Calculated properties

Compound  Space group  System  Functional  Remark  Electron effective mass [m_e]
Pb4CdS2Se3  R3m  -  PBEsol  doubtful  0.13
C₈H₇BrS₂  P-1  -  r²SCAN+D3(BJ)-ATM  -  2.85
ZrTiGe2O8  I-4  +2.4% biaxial strain in the (001) plane  mBJ  doubtful  4.59
ecandrewsite (zinc metatitanate)  -  (0001) in-plane biaxial strain of +3%, no out-of-plane cell relaxation  PBEsol  -  3.26
CsNaZn₃O₄  Cm  -  r2SCAN  -  0.29
C18H15NO2  P21  at 1.5 GPa  TASK  doubtful: the result may have an error that comes from the set-up or the analysis  3.51
Al₄Se₄TeS  Pmm2  (100) in-plane biaxial strain of +3%, no out-of-plane cell relaxation  r2SCAN  -  0.27
Ga₂BN₃  Imm2  at 5 gigapascals  GAM  -  0.28